Formula  Space group  Case  Method  Remark  Result
ScTi$_{16}$Fe$_{15}$  Fm$\bar{3}$m, #225  -  DFT-r2SCAN  -  shear modulus μ 63 GPa; elastic modulus 157 GPa
Zn2GeTe4  I-4  -  r2SCAN+rVV10  -  atomic volume 29.7 Å^3/atom
Zn$_{2}$SiO$_{4}$-III  -  Sb$_{Zn}$ defect  a hydrogen-like model (on r2SCAN's band mass)  a hydrogen-like estimate  donor ionisation energy E$_{C}$ − E$_{D}$ calculated with HSE06 0.12 eV
TaTc  Pm$\bar{3}$m, #221  (211) facet  DFT-r2SCAN  -  E$_{vac}$ − E$_{F}$ 3.90 eV
BiScO$_{4}$  P2/c, #13  -  DD-RSH-CAM with spin-orbit coupling  -  theoretical E$_{g}$^dir − E$_{g}$ (DD-RSH-CAM) 0.05 eV
Ag2O3  Fdd2  (010) surface  DFT-r2SCAN  may be polar  E$_{surf}$ 0.91 J/m²
NaHf$_{3}$N$_{4}$  P6$_{3}$/mmc, #194  (0001) facet  DFT-PBEsol  -  E$_{vac}$ − E$_{F}$ 2.33 eV
Sr$_{2}$Y$_{2}$O$_{5}$  Cmcm, #63  -  DFT-r2SCAN  -  net magnetization 0.00 μB per atom